{"compound": "monoclinic LaCoBC", "space_group": "Cc", "method": "AM05", "remark": "doubtful: it includes the strain energy of another functional's geometry", "formation enthalpy [eV per atom]": -0.2}
{"compound": "orthorhombic Mn4GaGe", "space_group": "Cmcm", "method": "optPBE-vdW", "remark": "doubtful: it includes the strain energy of another functional's geometry", "formation enthalpy [eV per atom]": 0.1}
{"compound": "OsAl2", "space_group": "I4/mmm", "method": "LAK", "remark": "doubtful: it includes the strain energy of another functional's geometry", "formation enthalpy [eV per atom]": -0.7}
{"compound": "rhombohedral KAgF6", "space_group": "R-3m", "method": "DFT (PBEsol)", "formation enthalpy [eV per atom]": -1.4}
{"compound": "rhombohedral Sr2CaNi9", "space_group": "R3m", "method": "DFT (PBEsol)", "formation enthalpy [eV per atom]": 0.0}
{"compound": "MgZn3SSe3", "space_group": "Cm", "method": "DFT (PBEsol)", "formation enthalpy [eV per atom]": -0.8}
{"compound": "orthorhombic CaY2Au2ZnIn3", "space_group": "Imm2", "method": "HSE06 hybrid DFT", "formation enthalpy [eV per atom]": -0.7}
{"compound": "orthorhombic Cs4Cu2SbBi", "space_group": "Amm2", "method": "r²SCAN+D4", "remark": "doubtful: it includes the strain energy of another functional's geometry", "formation enthalpy [eV per atom]": -0.3}
{"compound": "InGa5PAs5", "space_group": "P1", "method": "r2SCAN meta-GGA", "formation enthalpy [eV per atom]": -0.4}
{"compound": "tetragonal Hf2Rh2Au", "space_group": "P4/mbm", "method": "HSE06 hybrid DFT", "remark": "doubtful: it includes the strain energy of another functional's geometry", "formation enthalpy [eV per atom]": -0.9}
{"compound": "monoclinic Pd6TeSe7", "space_group": "Cm", "method": "PET-MAD-S 1.6 (machine-learned potential)", "remark": "doubtful: it includes the strain energy of another functional's geometry", "formation enthalpy [eV per atom]": -0.3}
{"compound": "Rh3Si", "space_group": "I4/mcm", "method": "DFT-LDA", "remark": "doubtful: it includes the strain energy of another functional's geometry", "formation enthalpy [eV per atom]": -0.5}
{"compound": "orthorhombic W4Mo4Cr", "space_group": "Fmmm", "method": "HSE06 hybrid DFT", "remark": "doubtful: it includes the strain energy of another functional's geometry", "formation enthalpy [eV per atom]": 0.2}
{"compound": "cubic CdO", "space_group": "Pm-3n", "method": "MACE-MPA-0 (machine-learned potential)", "formation enthalpy [eV per atom]": -1.1, "observed": "CdO (monteponite, Fm-3m): formation enthalpy = -258.2 kJ/mol"}
{"compound": "Be2CdSe3", "space_group": "Fdd2", "method": "PET-OMAD-S+D3(BJ) (machine-learned potential)", "formation enthalpy [eV per atom]": -0.6}
{"compound": "tetragonal Ti3TaIn2", "space_group": "P4/mmm", "method": "DFT (PBEsol)", "formation enthalpy [eV per atom]": -0.2}